First-principles data

According to PBEsol, trigonal HfV2SiC4 [P3m1] (under 16 GPa) has a density of states within about 0.2 eV of the Fermi energy of 0.504 states/eV per atom.

At the LDA level, Ba2LuBiO6 [C2/m] shows an electron band mass of 0.35 mₑ.

At the AM05 level, PbHg6Te7 [R3m] (remark: doubtful: so small a gap may close between the k-points) shows a computed band gap of 0.03 eV.

According to PBEsol, tetragonal Cr3Co4 intermetallic [I4/mmm] (remark: doubtful: it relaxed to a cell whose proportions differ from the given one's by over 8%) has a density of states within about 0.2 eV of the Fermi energy of 1.484 states/eV per atom, a near-EF spin polarization of -25.25 % and a maximum local spin moment of 1.113 Bohr magnetons.

According to r2SCAN, rhombohedral Cs3K2AuBi2 intermetallic [R-3m] (+5.4% [0001]/[11-20] shear strain) has an electron band mass of 0.18 mₑ.

At the HISS level, CuOF [C2/m] (on the lattice of AgOF) shows a maximum local spin moment of 0.472 Bohr magnetons.

At the PBEsol level, Ir3Pt [I4/mmm] shows a volume of 14.3 Å3/atom.

At the PBEsol level, monoclinic magnesium lead zinc telluride Mg2PbZnTe4 [Pm] (in the Mg2HgZnTe4 lattice) (remark: doubtful: the gap is so narrow that the bands may be inverted) shows an electron band mass of 0.29 mₑ.

At the HSE06 level, BaSrCo2Rh4In8 [P2/m] shows a density of states within about 0.4 eV of the Fermi energy of 0.431 states/eV per atom.

According to PBEsol, trigonal Ni3CuIn2 intermetallic [P3m1] (in the Au3CuIn2 lattice) (remark: doubtful: a control may not isolate what it is meant to, or may not be quite as described) has a density of states within about 0.2 eV of the Fermi energy of 1.181 states/eV per atom, a near-EF spin polarization of -19.72 % and a maximum local spin moment of 0.156 Bohr magnetons.

At the HSE06 level, Zr2Au2C [R-3m] shows a volume of 17.4 Å3/atom.

According to PBEsol, MnZnF4 [Pnc2] (remark: not the ground state) has a shear modulus (VRH average) of 26.96 GPa, a Young's modulus E in the Hill approximation of 73.66 GPa, a maximum local spin moment of 4.315 Bohr magnetons, a total energy with respect to the P-1 structure of -1.21 meV per atom, a ν_VRH of 0.366 and an isotropic aggregate VP of 5.324 km s⁻¹.

According to MN12-SX, KBaBi [P-62m] has a computed band gap of 0.94 eV.

According to PBEsol, rhombohedral BAl6P6Sb [R3m] has a volume of 20.3 Å3/atom.

At the PBEsol level, V2Co3Pd [C2] shows a computed band gap of 0.00 eV.

At the PBEsol level, orthorhombic calcium yttrium cobalt silicide CaYCo2Si [Imm2] (in the CaYCo2Ga lattice) shows a density of states within about 0.2 eV of the Fermi energy of 0.923 states/eV per atom, a shear modulus (VRH average) of 34.84 GPa, a Young's modulus E in the Hill approximation of 90.46 GPa, a ν_VRH of 0.298, an isotropic aggregate VP of 4.860 km s⁻¹ and a speed of sound (shear waves, polycrystal) of 2.605 km s⁻¹.

At the r2SCAN-L level, cubic TiFeCo4 intermetallic [F-43m] (remark: doubtful) shows a magnetic moment of 1.28 μB per atom.

At the optB88-vdW level, orthorhombic AsF3 [Ama2] shows a volume of 16.5 Å3/atom.

At the PBEsol level, trigonal magnesium lutetium sulfide MgLu2S3 [P-3m1] shows an elastic modulus C33 of 142.3 GPa, an elastic modulus C44 of 70.27 GPa, a ν_VRH of 0.278, an isotropic aggregate VP of 4.765 km s⁻¹, a speed of sound (shear waves, polycrystal) of 2.644 km s⁻¹ and a θD from elastic constants of 332.1 K.

At the PBEsol level, rhombohedral Au3PdSn3 intermetallic [R-3] shows a volume of 22.1 Å3/atom.

According to RPA@r2SCAN, rhombohedral tungsten gallium carbide W2GaC [R-3m] has an E_form of 0.13 eV per atom.

According to r2SCAN+D3(BJ), orthorhombic CH3Cl3Sn [Pnma] (remark: doubtful) has a directionally averaged hole effective mass (harmonic mean) of 1.428 mₑ.

According to AM05, hexagonal tin germanide SnGe [P6_3/mmc] (remark: doubtful: it includes the strain energy of another functional's geometry) has an E_form of 0.17 eV per atom.

According to BEEF-vdW, tetragonal GeSiO4 [I4_1md] (-1.5% isotropic strain within the (001) plane) has a volume of 8.7 Å3/atom.

According to PET-MAD-S 1.6+D3(BJ) (machine-learned potential), monoclinic Na2LiCa6N3Se3 [C2/m] (+1.5% isotropic strain within the (100) plane) has a volume of 19.8 Å3/atom.

According to PBEsol, orthorhombic BaLaCuS2Se [Cmcm] (+1.5% isotropic strain within the (100) plane) has a volume of 26.2 Å3/atom.

At the mBJ level, orthorhombic MgHg3Se2Te2 [Cmm2] shows a strong optical absorption onset E_onset at 10 μm⁻¹ of 2.056 eV, a spectral reflectance at 589 nm of 30.53 %, a 589 nm refractive index of 3.371, a 193 nm refractive index of 2.247 and a k (193 nm) of 1.837.

According to HSE06, orthorhombic MgCu2SiS4 [Pmn2_1] has a computed minimum vertical band gap of 3.098 eV. In experiments on it, the band gap is 3.2 eV (orthorhombic).

According to HSE06, orthorhombic Ga2STe2 [Imm2] (+0.75% isotropic strain within the (100) plane) (remark: doubtful: two programs disagree under PBEsol) has a shortest Ga–neighbor distance in the first coordination shell of 2.230 Å and a longest Ga–X distance (X = first-shell neighbor) of 2.230 Å.

According to r2SCAN+rVV10, trigonal TiSn3S7Te [P3m1] has a volume of 23.3 Å3/atom.

According to r2SCAN, tetragonal CdPb4SSe4 [I4/m] has an E_form of -0.66 eV per atom.

According to AM05, orthorhombic lead copper indium sulfide PbCu3InS4 [Ama2] has a directionally averaged hole effective mass (harmonic mean) of 0.593 mₑ.